Calculations on Hg₂SiF₅ (space group Cm) with G₀W₀@r²SCAN yield an occupied bandwidth by G0W0 from r2SCAN of 9.53 eV.